Simulation summary

unsupported (-111) nanosheet comprising 6 cationic layers of m-HfO2 (P21/c), bare, doped with 1 N for O and 1 F for O per 44 Å² cell, dopants in the middle layers by one-shot HSE06 on r²SCAN+rVV10 orbitals and geometries (remark: not checked against measurements; the k-mesh can miss a band edge) -> ionization energy (IE) on the side with the higher vacuum energy 7.60 eV, ionization potential (IP) at the face with the lower vacuum level 7.47 eV, electron affinity (E_vac − EC), higher-E_vac face 2.27 eV, electron affinity (E_vac − EC), lower-E_vac surface 2.14 eV, theoretical Eg (counting any surface states) 5.33 eV
t-HfO2 (101) slab in vacuum (P42/nmc, 6 cation layers), indexed on a 3.6 × 3.6 × 5.2 Å cell, bare, doped with 1 Ta for Hf and 1 N for O per 45 Å² cell, dopants in the outermost cation layer by r²SCAN+rVV10 (remark: not checked against measurements; the doped film is only metastable; the k-mesh can miss a band edge) -> ionization energy of the surface near the dopants 6.82 eV, IP (far surface) 6.75 eV, electron affinity of the surface near the dopants 2.81 eV, electron affinity (E_vac − EC), far face 2.73 eV, theoretical Eg (counting any surface states) 4.01 eV
free-standing (0001) film of 4 cation layers cut from hexagonal (P-3m1) La2O3, indexing cell 3.9 × 3.9 × 6.1 Å, surface cell 2×2, H2O coverage per face: 3 per 53 Å² by r²SCAN+rVV10 (remark: not checked against measurements; the film left that phase as it relaxed, and what it became depends on the search; the phase may yet survive in DFT; sensitive to the arrangement of H; the k-mesh can miss a band edge) -> ionization energy averaged over both surfaces 4.46 eV, mean electron affinity of the two faces 0.80 eV, theoretical Eg (counting any surface states) 3.66 eV
self-standing TiO2(100) film of 6 cationic layers derived from the bulk brookite structure, indices for (a, b, c) = (9.2, 5.4, 5.1) Å, 1 HCl(ads) per 28 Å² on each side by one-shot HSE06 on r²SCAN+rVV10 orbitals and geometries (remark: not checked against measurements; sensitive to the arrangement of H; the k-mesh can miss a band edge) -> ionization energy averaged over both surfaces 9.14 eV
freestanding (0001)-oriented α-Al2O3 (corundum structure, R-3c) film 8 cation layers thick, hkl for a 4.8 × 4.8 × 13.0 Å cell, ε_biax = -2%, bare by r²SCAN+rVV10 (remark: not checked against measurements; the k-mesh can miss a band edge) -> ionization energy averaged over both surfaces 6.19 eV, mean electron affinity of the two faces 1.19 eV, theoretical Eg (counting any surface states) 5.00 eV
a free-standing (010) film of 6 cation layers cut from monoclinic (P21/c) Hf0.5Zr0.5O2, Hf and Zr in alternate planes, with 1 H2O taken up on each face per 27 Å² cell by HSE06 on r²SCAN+rVV10 geometries (remark: this method missed its lab check; sensitive to the arrangement of H; the k-mesh can miss a band edge) -> ionisation energy from the bulk band edge (face with the higher vacuum level) 7.82 eV, ionization energy from the bulk VBM at the surface with the lower vacuum level 7.59 eV
unsupported (011) nanosheet comprising 8 cationic layers of m-ZrO2 (P21/c), bare slab subjected to a biaxial strain of +1.5% by one-shot HSE06 on r²SCAN+rVV10 orbitals and geometries (remark: not checked against measurements; the k-mesh can miss a band edge) -> ionization energy averaged over both surfaces 6.95 eV, mean electron affinity of the two faces 1.72 eV, theoretical Eg (counting any surface states) 5.23 eV
substrate-free (-201) film of beta-Ga2O3 (C2/m) made up of 6 cationic layers, indexing cell 12.2 × 3.0 × 5.8 Å, surface cell 2×1, HF coverage per face: 2 per 45 Å² by one-shot HSE06 on r²SCAN+rVV10 orbitals and geometries (remark: this method missed its lab check; sensitive to the arrangement of H; the k-mesh can miss a band edge) -> IE from the bulk valence band edge (two-face mean) 7.93 eV
free-standing (100) film of 2 cation layers cut from body-centred tetragonal (P42/mnm) ZnO, 5.5 x 5.5 x 3.3 Å reference cell for hkl, uncovered surfaces by one-shot HSE06 on r²SCAN+rVV10 orbitals and geometries (remark: this method missed its lab check; the k-mesh can miss a band edge) -> IE from the bulk valence band edge (two-face mean) 6.86 eV